- tetragonal Sc₄MnRh₅ (P4/mmm): r2SCAN imaginary part of the dielectric constant due to interband transitions at 0.5 eV 90, imaginary part of the dielectric constant due to interband transitions at 0.75 eV 67, imaginary part of the dielectric constant due to interband transitions at 1 eV 44, imaginary part of the dielectric constant due to interband transitions at 1.25 eV 32, imaginary part of the dielectric constant due to interband transitions at 1.5 eV 20, imaginary part of the dielectric constant due to interband transitions at 2 eV 11
- tetragonal RbCoOsP₂ (I-4m2): r2SCAN imaginary part of the dielectric constant due to interband transitions at 0.5 eV 6.3, imaginary part of the dielectric constant due to interband transitions at 0.75 eV 3.7, imaginary part of the dielectric constant due to interband transitions at 1 eV 4.9, imaginary part of the dielectric constant due to interband transitions at 1.25 eV 7.6, imaginary part of the dielectric constant due to interband transitions at 1.5 eV 9.3, imaginary part of the dielectric constant due to interband transitions at 2 eV 14
- tetragonal PtInGe (P4/nmm): r2SCAN imaginary part of the dielectric constant due to interband transitions at 0.5 eV 70, imaginary part of the dielectric constant due to interband transitions at 0.75 eV 58, imaginary part of the dielectric constant due to interband transitions at 1 eV 49, imaginary part of the dielectric constant due to interband transitions at 1.25 eV 37, imaginary part of the dielectric constant due to interband transitions at 1.5 eV 22, imaginary part of the dielectric constant due to interband transitions at 2 eV 13
- HfCoGa2 (I4mm): r2SCAN imaginary part of the dielectric constant due to interband transitions at 0.5 eV 59, imaginary part of the dielectric constant due to interband transitions at 0.75 eV 37, imaginary part of the dielectric constant due to interband transitions at 1 eV 31, imaginary part of the dielectric constant due to interband transitions at 1.25 eV 22, imaginary part of the dielectric constant due to interband transitions at 1.5 eV 21, imaginary part of the dielectric constant due to interband transitions at 2 eV 22
- tetragonal ThIrSi₃ (I4mm): r2SCAN imaginary part of the dielectric constant due to interband transitions at 3 eV 20, imaginary part of the dielectric constant due to interband transitions at 5 eV 13
- orthorhombic La₆Co₂Al (Immm): r2SCAN imaginary part of the dielectric constant due to interband transitions at 3 eV 14, imaginary part of the dielectric constant due to interband transitions at 5 eV 5.3
- tetragonal CaRuBN (P4/nmm): r2SCAN imaginary part of the dielectric constant due to interband transitions at 3 eV 8.7, imaginary part of the dielectric constant due to interband transitions at 5 eV 5.2
- SrHfRh2 (P4/mmm): r2SCAN imaginary part of the dielectric constant due to interband transitions at 0.5 eV 95, imaginary part of the dielectric constant due to interband transitions at 0.75 eV 50, imaginary part of the dielectric constant due to interband transitions at 1 eV 25, imaginary part of the dielectric constant due to interband transitions at 1.25 eV 20, imaginary part of the dielectric constant due to interband transitions at 1.5 eV 16, imaginary part of the dielectric constant due to interband transitions at 2 eV 11